Calculated properties

bare TiN(100), surface Ti atom (bonded to 5 N, and to C of the adsorbate; 0.1 Å above the adsorbate-free surface's top heavy atom; one of 2 alike) beside intact adsorbed C2H2, coverage 0.86 per nm² by PBEsol ΔSCF on r2SCAN+rVV10 geometries (remark: its lab check passed, but had no case like this; its calibration, in a metal, may not carry over) -> Ti 2p3/2 core-level binding energy relative to EF (calibrated against one experimental peak) 454.90 eV